Computed values

DFT (r2SCAN) run on ordered Mg0.25Hg0.25Cd0.5Se (space group No. 121) finished: electronic contribution to the dielectric constant from r2SCAN = 6.50
DFT (r2SCAN) run on barium zinc niobate (space group No. 164) finished: electronic contribution to the dielectric constant from r2SCAN = 4.72
DFT (r2SCAN) run on KInO2 (space group R-3m) finished: electronic contribution to the dielectric constant from r2SCAN = 3.60
DFT (r2SCAN) run on rubidium tetraperoxotantalate (space group No. 121) finished: electronic contribution to the dielectric constant from r2SCAN = 2.61
DFT (r2SCAN) run on Sr3Ga3TaSi2O14 (space group P321) finished: electronic contribution to the dielectric constant from r2SCAN = 3.23
DFT (r2SCAN) run on magnesium orthotellurate (space group No. 146) finished: electronic contribution to the dielectric constant from r2SCAN = 3.23
DFT (r2SCAN) run on ordered GeTe0.25Se0.75 (space group No. 31) finished: electronic contribution to the dielectric constant from r2SCAN = 29.97
DFT (r2SCAN) run on LaNb3O9 (space group No. 12) finished: electronic contribution to the dielectric constant from r2SCAN = 5.33
DFT (r2SCAN) run on MgZnTi2O6 (space group R3) finished: electronic contribution to the dielectric constant from r2SCAN = 4.86
DFT (r2SCAN) run on ordered Mg0.5Cd0.5Te0.75Se0.25 (space group No. 115) finished: electronic contribution to the dielectric constant from r2SCAN = 5.98
DFT (r2SCAN) run on In10Si2O19 (space group No. 6) finished: electronic contribution to the dielectric constant from r2SCAN = 3.66
DFT (r2SCAN) run on sodium yttrium pyrophosphate (space group No. 11) finished: electronic contribution to the dielectric constant from r2SCAN = 2.44